{"compound": "Hf2MoWO10", "space_group": "Pm", "system": "-0.5% biaxial strain in the (001) plane", "method": "r²SCAN", "lattice parameter a [Å]": 6.400, "lattice parameter b [Å]": 3.744, "c-axis length [Å]": 7.452, "theoretical density [g/cc]": 7.409, "⟨dNN⟩ [Å]": 1.879, "d_min(O–first shell) [Å]": 1.707}
{"compound": "ordered PbS0.4Se0.2Te0.4", "space_group": "I4mm", "method": "PBEsol", "cell volume per atom [Å3/atom]": 29.8}
{"compound": "ZnSnCl6", "space_group": "R-3", "method": "LDA", "calculated Eg [eV]": 1.72}
{"compound": "LaNiO6Br", "space_group": "P312", "method": "PBEsol", "remark": "not the ground state; doubtful: two programs disagree under PBEsol", "cell volume per atom [Å3/atom]": 12.5}
{"compound": "MgZr3N4", "space_group": "Pm-3m", "method": "PET-OMat-S (machine-learned potential)", "cell volume per atom [Å3/atom]": 11.8}
{"compound": "ordered Cd0.75Hg0.25Se", "space_group": "Pm", "system": "-2.4% (100) biaxial strain", "method": "Stillinger-Weber (force field)", "cell volume per atom [Å3/atom]": 26.9}
{"compound": "C10H2F4O2Se", "space_group": "P-1", "method": "PBEsol+D3(BJ)", "cell volume per atom [Å3/atom]": 11.4}
{"compound": "TiNbPd8", "space_group": "P4/m", "method": "PBEsol", "cell volume per atom [Å3/atom]": 14.8}